{"formula": "Pb₂O₃(101̄) (P2₁/c) with an Ag(100) (Fm3̄m) overlayer", "xc": "r2SCAN+rVV10", "remark": "this method failed a lab check: work of separation", "work of separation [J m-2]": 1.30}
{"formula": "AlTaO₄(010) (Pbcn) with a Sb₂Te₃(0001) (R3̄m) overlayer", "xc": "r2SCAN+rVV10", "work of separation [J m-2]": 0.329, "d_min (film–substrate) [angstrom]": 3.06, "interface dipole [eV]": -0.310}
{"formula": "BaTiO₃(010) (Amm2) with a Hf₂Te(001) (C2/m) overlayer", "xc": "r2SCAN+rVV10", "remark": "this method failed a lab check: work of separation", "work of separation [J m-2]": 1.14}
{"formula": "PtSe₂(0001) (P3̄m1) with a LaSn₃(111) (Pm3̄m) overlayer", "xc": "r2SCAN+rVV10", "work of separation [J m-2]": 0.779, "d_min (film–substrate) [angstrom]": 3.07, "contact potential difference (CPD) [eV]": -1.16}
{"formula": "InSe(0001) (R3m) with a SnSe₂(0001) (P3̄m1) overlayer", "xc": "r2SCAN+rVV10", "work of separation [J m-2]": 0.273, "d_min (film–substrate) [angstrom]": 3.83, "interface dipole [eV]": 0.109}
{"formula": "MgS(100) (Fm3̄m) with a Sr₂GeSe₄(100) (Ama2) overlayer", "xc": "r2SCAN+rVV10", "work of separation [J m-2]": 0.383, "d_min (film–substrate) [angstrom]": 2.85, "interface dipole [eV]": -0.637}
{"formula": "La₂BiO₂(103) (I4/mmm) with a SrPd₅(0001) (P6/mmm) overlayer", "xc": "r2SCAN+rVV10", "work of separation [J m-2]": 2.01, "d_min (film–substrate) [angstrom]": 2.11, "contact potential difference (CPD) [eV]": 1.47}
{"formula": "Cu₂SnS₃(010) (Cc) with a SrSn(111) (Cmcm) overlayer", "xc": "r2SCAN+rVV10", "remark": "this method failed a lab check: work of separation", "work of separation [J m-2]": 1.49}
{"formula": "ZrS₃(001) (P2₁/m) with a PbSe(110) (Fm3̄m) overlayer", "xc": "r2SCAN+rVV10", "work of separation [J m-2]": 0.300, "d_min (film–substrate) [angstrom]": 3.35, "interface dipole [eV]": -0.0990}
{"formula": "Cu₃Sn(100) (Pmmn) with a ZrSi(001) (Cmcm) overlayer", "xc": "r2SCAN+rVV10", "work of separation [J m-2]": 2.47, "d_min (film–substrate) [angstrom]": 2.30, "contact potential difference (CPD) [eV]": -1.19}
{"formula": "Gd₃BiO₃(201̄) (C2/m) with a Pt₂Si(101) (I4/mmm) overlayer, lattice match 2", "xc": "r2SCAN+rVV10", "remark": "this method failed a lab check: work of separation", "work of separation [J m-2]": 2.39}
{"formula": "NaInSe₂(011̄2) (R3̄m) with a GaS(0001) (P6₃/mmc) overlayer", "xc": "r2SCAN+rVV10", "work of separation [J m-2]": 0.143, "d_min (film–substrate) [angstrom]": 3.42, "interface dipole [eV]": -0.0287}
{"formula": "NdS(100) (Fm3̄m) with a Sn(101) (I4₁/amd) overlayer, lattice match 2", "xc": "r2SCAN+rVV10", "work of separation [J m-2]": 1.07, "d_min (film–substrate) [angstrom]": 3.21, "contact potential difference (CPD) [eV]": 2.00}
{"formula": "ZnS(100) (F4̄3m) with a TbMg(100) (Pm3̄m) overlayer, lattice match 2", "xc": "r2SCAN+rVV10", "remark": "this method failed a lab check: work of separation", "work of separation [J m-2]": 3.41}
{"formula": "Hf₃Si₂(110) (P4/mbm) with a Mn₅Ge₃(101̄0) (P6₃/mcm) overlayer", "xc": "r2SCAN+rVV10", "work of separation [J m-2]": 3.60, "d_min (film–substrate) [angstrom]": 2.61, "contact potential difference (CPD) [eV]": 0.682}
{"formula": "WSe₂(0001) (P6₃/mmc) with a NaHoS₂(101̄4) (R3̄m) overlayer", "xc": "r2SCAN+rVV10", "work of separation [J m-2]": 0.327, "d_min (film–substrate) [angstrom]": 3.54, "interface dipole [eV]": 0.0216}